Simulation summary

Rb2IrNb3O12 (space group R-3m)
functional: r2SCAN
mean spins with what they induce (Ir): 1.98 μB

Ca3TeS2 (space group P-3m1)
functional: r2SCAN+rVV10
volume: 26 Å³/atom

Rh2CuAl3 (space group Cmmm)
functional: r2SCAN
volume: 13 Å³/atom

AgCuIrO4 (space group Imma)
functional: r2SCAN+U
formation energy: -0.7 eV/atom

Er2Mo3Si4 (space group P21/c)
functional: r2SCAN
elastic constant (C46): 3.1 GPa

La2PdAu3Sn2 (space group P3m1)
functional: r2SCAN
mean interband ε2 from 800 to 2500 nm: 29

Gd2Fe3Si5 (space group P4/mnc)
functional: r2SCAN
nearest neighbours (Fe–Si): 2.32 Å
nearest neighbours (Gd–Si): 2.78 Å

Ce3NpO8 (space group R-3m)
functional: r2SCAN+U
theoretical least direct gap: 0.90 eV
theoretical band gap with spin-orbit coupling: 0.73 eV

MnCrSbF6 (space group C2/c)
functional: r2SCAN+U
electron mass (along [10−1]): 7.7 m_e
electron mass (along b): 14 m_e
electron mass (at 28° from the normal to the bc plane): 27 m_e

SrCu3As2 (space group C2/m)
functional: r2SCAN
permittivity at 633 nm (ε1): 7.9
permittivity at 633 nm (ε2): 12

Cs2Y2SeS3 (space group P3m1)
functional: r2SCAN+rVV10
distance to the next valence band: 0.00 eV

C7H12O10SZn (space group Cc)
functional: r2SCAN+rVV10
mean Bader charge (Zn): 1.46 e
mean Bader charge (H): 0.51 e
mean Bader charge (C): 0.30 e
mean Bader charge (O): -1.30 e
mean Bader charge (S): 3.36 e